Computed values

We ran r2SCAN on FePt$_2$Be [P4/mmm, tetragonal] and found that its total magnetic moment per atom is 0.9 Bohr magnetons per atom.
When MgIrB [P6$_2$22, hexagonal] is calculated with r2SCAN, the total magnetic moment per atom is 0.0 Bohr magnetons per atom.
When Cu21Mn3Si3O12(PO4)5 [P1] is calculated with r2SCAN, the total magnetic moment per atom is 0.0 Bohr magnetons per atom.
We ran r2SCAN+rVV10 on ZnPd(BO$_3$)$_2$ [P2$_1$/c, monoclinic] and found that its total magnetic moment per atom is 0.0 Bohr magnetons per atom.